Simulation summary

Compound, Theory, d(C–H) at the transition state for the bond being cleaved [Å], "Imaginary frequency of the transition state (magnitude, rigid slab) [cm-1]", net charge on the adsorbate at the saddle point (Bader partitioning) [e], Zero-point energy contribution to the forward activation barrier [eV]
C–H activation step C5H6(a) → C5H5(a) + H(a) on iridium (100), rev-vdW-DF2, 1.45, 738, -0.06, -0.14